Computed values

- TiSrO$_3$ in R$\bar{3}$, rhombohedral, +1.5% biaxial strain in the (10-10) plane: DFT (r2SCAN) E$_{strain}$ 3.833 meV atom⁻¹, mean in-plane normal stress in the tension-positive convention 3.044 GPa
- Cd2Zn3S2Te3 in R3m: DFT (PBEsol) lowest zone-centre optic mode frequency (negative when imaginary) 24.48 cm-1, lattice thermal conductivity at 300 K, averaged over x, y and z 2.784 W/m-K, κ$_{ph}$(300 K) perpendicular to the c axis 3.142 W/m-K, isotropic average of the lattice thermal conductivity tensor at 300 K in the absence of isotopic disorder 2.825 W/m-K